First-principles data

Q: What does PBE+D3(BJ) give for Ti$_{2}$CO$_{2}$ in I$\bar{4}$m2 (remark: doubtful)?
A: The static dielectric constant is 19.

Q: What does GGA-PBEsol give for Hg$_{3}$CdMgSe$_{5}$ in Imm2?
A: The Hill shear modulus is 14.36 GPa, the E$_{VRH}$ is 39.35 GPa, the ν$_{VRH}$ is 0.370, the polycrystalline P-wave velocity is 3.224 km s⁻¹, the aggregate shear-wave velocity V$_{S}$ is 1.465 km s⁻¹ and the elastic Debye temperature θ$_{D}$ is 161.7 K.

Q: What does MACE-MPA-0 (machine-learned potential) give for Zn$_{3}$PSb in Pmm2?
A: The volume per atom is 22 Å3/atom.

Q: What does DFT-LDA give for SrZrO2Br2 in P4mm (remark: doubtful)?
A: The directional harmonic mean hole mass ⟨1/m$_{h}$*⟩⁻¹ is 1.489 m_e.

Q: What does GGA-PBEsol give for IrPt3Ge4 in Pm?
A: The E$_{form}$ is -0.5 eV/atom.

Task: estimate the PBE+D3(BJ) result for Mo$_{3}$WS$_{7}$Se in P3m1 ((0001) plane strained biaxially by +2%).
Answer: cell parameter a 3.229 angstrom, c 24.21 angstrom, D$_{calc}$ 5.889 g/cm^3, average nearest-neighbor distance ⟨d$_{NN}$⟩ 2.427 angstrom, distance from molybdenum to the closest atom in its first coordination shell 2.409 angstrom and longest Mo–X distance (X = first-shell neighbor) 2.525 angstrom

Q: What does GGA-PBE give for NbAs in I4$_{1}$md?
A: The Hill shear modulus is 85.90 GPa, the E$_{VRH}$ is 218.5 GPa, the stiffness matrix element C11 is 264.9 GPa, the stiffness matrix element C12 is 137.1 GPa, the stiffness matrix element C13 is 107.9 GPa and the stiffness matrix element C33 is 215.3 GPa.

Task: estimate the Stillinger-Weber (force field) result for CdHgZn2S4 in P1 (Cm order with 54% unlike pairs).
Answer: volume per atom 22 Å3/atom

Task: estimate the DFT-LDA result for GeO in Cmc21 (at 2 GPa).
Answer: directional harmonic mean hole mass ⟨1/m$_{h}$*⟩⁻¹ 1.024 m_e

Task: estimate the GGA-PBE result for InGaN2 in P3m1.
Answer: D$_{calc}$ 6.346 g/cm^3, average nearest-neighbor distance ⟨d$_{NN}$⟩ 2.017 angstrom, cell parameter a 3.398 angstrom, c 5.562 angstrom and average N-site bond length (4 nearest neighbors) 2.085 angstrom

Task: estimate the PET-OMAD-S (machine-learned potential) result for Ta$_{3}$ZrSi$_{4}$ in Pmm2.
Answer: bulk modulus B 164 GPa

Q: What does r2SCAN meta-GGA give for NiLiP$_{2}$O$_{7}$ in C2 ((100) plane strained biaxially by +1.6%)?
A: The volume per atom is 10 Å3/atom.

Task: estimate the GGA-PBEsol result for Cd3SSeTe in P3m1.
Answer: stiffness matrix element C44 12.70 GPa, ν$_{VRH}$ 0.364, polycrystalline P-wave velocity 3.536 km s⁻¹, aggregate shear-wave velocity V$_{S}$ 1.636 km s⁻¹ and elastic Debye temperature θ$_{D}$ 178.9 K

Q: What does GGA-PBEsol give for anatase-type ZrO$_{2}$ (+3% uniaxial strain parallel to [001])?
A: The static dielectric constant is 15.
Experiment gives unstrained ZrO2 (phase not stated) a static permittivity of 25.

Task: estimate the GGA-PBEsol result for Al$_{2}$YN$_{3}$ in P$\bar{3}$m1.
Answer: theoretical smallest direct gap 1.375 eV

Q: What does WC give for Na6S5O in P3 (+2% uniaxial strain along [1-100])?
A: The volume per atom is 22 Å3/atom.